First-principles data

reaction Ti(CH3)(Cp)* → Ti(CH3)* + (Cp)* on Si/Ti-terminated C54-TiSi2(131) (axes a < b < c)
functional: rev-vdW-DF2
remark: the saddle has no imaginary mode on a rigid slab; the surface itself rearranges; the barrier may be too low, as DFT didn't follow the whole path; a much lower path may exist; DFT didn't follow the whole path
Ti-C distance in the transition state (breaking bond): 3.28 Å
net Bader charge on the adsorbate in the transition state: 0.00 e
zero-point correction to the forward barrier: -0.03 eV

reaction Ti(CH3)2(NH3)Cp2* → Ti(CH3)(NH3)Cp2* + CH3* on N/Ti-terminated TiN(100)
functional: rev-vdW-DF2
Ti-C distance in the transition state (breaking bond): 2.51 Å
magnitude of the transition state's imaginary frequency (rigid slab): 365 cm-1
net Bader charge on the adsorbate in the transition state: -0.53 e
zero-point correction to the forward barrier: -0.06 eV